Simulation summary

With optB86b-vdW on r2SCAN geometries, we obtain for a W_Ti center in hexagonal Ti3SiC2 (space group P63/mmc) (the lowest of the inequivalent sites) (remark: not checked against measurements) a defect formation energy of dissolved W, chemical potentials fixed by bulk W and bulk Ti of 1.04 eV.
Calculations on an Ir_Ge center in diamond-cubic Ge (space group Fd-3m) with HSE06 hybrid DFT (remark: an unsure finite-size correction; spin-orbit coupling matters here, and is left out; less sure for a partly filled d or f shell; this method missed its lab check) yield a donor level (+/0) above Ev of 0.12 eV, a donor level (+/0) below Ec of 0.64 eV, an acceptor level (0/-) above Ev of 0.40 eV and an acceptor level (0/-) below Ec of 0.36 eV.
With PBE0-D3(BJ)//ωB97X-D3(BJ), we obtain for the gas-phase dissociative electron attachment e⁻ + AsCl2(OEt) → AsCl(OEt)⁻ + Cl (remark: not checked against measurements) a thermochemical threshold at 0 K of 2.14 eV.
With DFT (PBEsol), we obtain for Ar solute substituting for Cu at the 60° dislocation with Burgers vector 1/2⟨110⟩ in cubic Cu (space group Fm-3m) (Burgers vector 1/2⟨110⟩, line along ⟨110⟩, glide plane (111), one defect per 7.6 Å of line) a shortest interatomic distance to Ar at the core of 2.57 Å, a Loewdin partial charge of the argon atom at the dislocation core of 0.18 e, a lowest-energy site to core center distance of 3.5 Å and a ΔV/V (Voronoi) of its most favorable site in the clean core of 5.9 %.
With PBE0-D3(BJ)//ωB97X-D3(BJ), we obtain for the gas-phase dissociation AlCl2(NEt2) → AlCl2 + NEt2 (remark: not checked against measurements) a bond dissociation energy at 0 K of 3.74 eV.
Calculations on cubic ZrN (space group Fm-3m) (in shear on (111) along [11-2], other stresses relaxed) with RPBE (remark: past the first instability in r2SCAN) yield a Cauchy shear stress τ under 49% shear deformation of 34.8 GPa.
With PBEsol (partly with r2SCAN force constants) + T-matrix, we obtain for a Hf_C center in 4H-SiC (4H polytype, hexagonal (h) C site, charge +2, Hf relaxed off the site, like an interstitial beside a vacancy) (remark: not checked against measurements; the defect's scattering is probably a little low; a weak resonance can come from the cell's size; from a small supercell, whose images affect the defect strongly) a frequency of resonant phonon scattering of 3.2 THz.
With transition-state theory on optB88-vdW//r2SCAN+rVV10 (no better than guessing on published processes), we obtain for the initial uptake of bis(cyclopentadienyl)cobalt with no inhibitor on TiN(111) with a monolayer of O occupying the next N sites and an H:O ratio of 1:3 in that layer, versus amorphous SiO2 with 4.1 OH per nm² (precursor at 10 Pa) (remark: r2SCAN+rVV10 missed its lab check on sticking probabilities; first steps on ideal surfaces, not a film's selectivity; one patch of a glass that a learned potential made; the slab has a lower form; this approach missed its lab check on selectivity; uptake on oxidised TiN is rough) a decades of uptake selectivity, oxidised TiN over SiO2, at 150 °C of 2.3, a decades of uptake selectivity, oxidised TiN over SiO2, at 250 °C of 0.9 and a decades of uptake selectivity, oxidised TiN over SiO2, at 350 °C of 0.0.